Compound & Symmetry & Case & Method & Remark & Result \\
\hline
SiH2Cl–H bond-breaking step SiH3Cl* → SiH2Cl* + H* on Si-terminated t-WSi2(112) with 4.8 CH3 nm⁻² preadsorbed & - & 1.24 nm² of surface per periodic cell & r2SCAN+rVV10//rev-vdW-DF2 & the same calculation in rev-vdW-DF2 missed its lab check on clean surfaces' barriers; the surface itself rearranges; the layer rearranges into a higher form than its reference, and a lower one may exist & activation barrier relative to the adsorbed reactant 1.43 eV; activation barrier for the back reaction starting from separately adsorbed products 1.77 eV; transition-state energy relative to the gas-phase reactant 1.18 eV \\
(10-10) surface of hexagonal (P-3m1) La2O3 & - & Δμ_H2O = -1.0 eV (vs. the gas-phase H2O molecule, 0 K), most stable termination identified & r2SCAN+rVV10 & this method missed its lab check & γ 0.53 J m⁻² \\
reaction 23/2 NiAl(s) + Ni(iPr-amd)2(g) → 5/2 Ni5Al3(s) + 4 AlN(s) + 15/2 C(s) + 17/2 CH4(g) & - & iPr-amd: N,N'-diisopropylacetamidinate & r2SCAN+rVV10//rev-vdW-DF2 & this method missed its lab check, putting depositions too far uphill & ZPE-uncorrected reaction energy (electronic energies only) -13.22 eV; Gibbs free energy of reaction at 200 °C and 1 bar partial pressure of each gas -18.09 eV; Gibbs free energy of reaction at 300 °C and 1 bar partial pressure of each gas -18.94 eV; Gibbs free energy of reaction at 400 °C and 1 bar partial pressure of each gas -19.77 eV \\
amorphous InGaZnO4 generated with a cooling rate of 3 K/ps & - & O atom (of a hydroxyl; neighbours Zn at 2.00 Å (which has 3 O), In at 2.08 Å (6 O); H at 0.967 Å; 0.97 Å from the defect) at interstitial H (charge -1; as a hydroxyl; nearest metals Zn at 2.5 Å, In at 2.5 Å, Zn at 2.5 Å, In at 2.6 Å and Zn at 2.6 Å) & r2SCAN ΔSCF & a learned potential made the glass; it may ionize in a larger cell; metals trap two of the electrons, and in HSE06 such forms are almost never as stable as charge +1; includes a lasting rearrangement of the glass; without the cell's charged background, about 0.2 eV higher per unit of positive charge & ΔBE(O 1s) relative to the O mean in the defect-free film 0.61 eV \\
gaseous BH2(NMe2) & - & name: (dimethylamino)borane & G0W0@ωB97X-D3(BJ)//ωB97X-D3(BJ) & not checked against measurements & E_B of occupied level 10 (numbered from the HOMO, degenerate levels grouped) 21.5 eV; E_B of occupied level 11 (numbered from the HOMO, degenerate levels grouped) 23.4 eV; E_B of occupied level 12 (numbered from the HOMO, degenerate levels grouped) 28.5 eV \\
Ge3N4 (trigermanium tetranitride) & P6_3/m & β-Si3N4-type phase, (0001)[-12-10] slip system, shear with all other strains free to relax & r2SCAN meta-GGA & not checked against measurements; the crystal gives way abruptly & engineering shear strain at peak shear stress 24.9 % \\
Ti substituting for Ni at the coincidence interface of NiAl(110) with Ta-terminated WC-type TaN(0001) & - & most stable site, one solute atom per 1.51 nm², matched at 13:20 surface cells, rotated by 16.1°, TaN strained by 1.5% and -0.6% & r2SCAN meta-GGA & an idealized interface, with no sites tried inside the TaN & r_min(Ti–Ni) measured from the solute 2.55 angstrom; r_min(Ti–Al) measured from the solute 2.63 angstrom; r_min(Ti–Ta) measured from the solute 2.74 angstrom; Hirshfeld magnetic moment of the titanium solute 0.00 μ_B; Voronoi volume of the Ti solute 14.3 Å3 \\
regular O atom near the interface of amorphous SiO2 on rutile SnO2(101) & - & 3.7 Å into the amorphous SiO2 from interface 1, total charge +1, reaction: O-H → H on another O, sought towards the channel's middle & r2SCAN meta-GGA & one path at one site in one model; a higher saddle may be missing; the reactants have a lower arrangement; only H's modes are counted; not checked against measurements & zero-point energy correction to the forward activation energy, with hydrogen -0.021 eV; zero-point energy correction to the forward activation energy, with deuterium -0.015 eV; ZPVE correction to the reverse reaction barrier with H -0.019 eV; ZPE correction to the reverse activation energy (D) -0.013 eV; zero-point vibrational energy (ZPVE) correction to the energy of reaction, with H -0.003 eV; change in reaction energy due to zero-point energy, deuterated -0.002 eV \\
Ge(111), with one Cl on each top Ge atom, after adsorbing 2.4 O per nm² & - & 1.25 nm² cell & HSE06//r2SCAN+rVV10 & a rebuilt layer, which a real surface needn't reach; r2SCAN+rVV10 missed its lab check on level shifts & HOMO level of the slab's upper half relative to vacuum -6.42 eV; conduction band minimum of the slab's upper half relative to vacuum -5.17 eV \\
interstitial H near the interface of Al2O3 on Ge(001) & - & 0.7 Å into the amorphous Al2O3 from interface 1, the upper (001) face of Ge against Al2O3, bonded to 1 O at charge +1, bonded to 1 O at charge -1 & r2SCAN meta-GGA & one site in one model; includes a wider rearrangement of the stack; the H stays a proton, with its electrons on the stack's own atoms; its depth differs with its charge; the same calculation in HSE06 missed its lab check & defect effective U parameter centered on charge state 0 -2.84 eV \\
zinc-blende gallium monoarsenide & F-43m & B_Ga–Ga_As center, ground-state structure at each charge state q & r2SCAN meta-GGA & - & minimum eigenvalue of the elastic dipole tensor P(q = +1), electron chemical potential at the VBM (positive for a defect that expands the host) -11.4 eV; middle principal elastic dipole moment at charge +1, Fermi level at VBM (sign convention: positive expands the crystal) -7.6 eV; P_1 in the +1 charge state for E_F = E_v (elastic dipole principal values ordered P_1 ≥ P_2 ≥ P_3, positive for dilatation of the crystal) 0.5 eV \\
In-Zn-O in the amorphous phase (In:Zn at. ratio 2:1) & - & O atom (bonded to 4 In; 3.41 Å from the defect) at an O vacancy holding two H (charge 0; as two H on metals; the missing O was bonded to 1 In and 2 Zn; nearest metals Zn at 2.0 Å, In at 2.1 Å, Zn at 2.3 Å, In at 3.4 Å and In at 3.4 Å) & LAK on r2SCAN geometries & such values missed their lab check; a learned potential made the glass; the sign means little, as η is near 1 & C_Q (e²qQ/h) of ¹⁷O -2.35 MHz \\